Computed values

compound; symmetry; case; method; atomic volume [Å³ per atom]
YPd; Cmcm; -1.2% uniaxial strain along [010]; DFT (r2SCAN); 22.2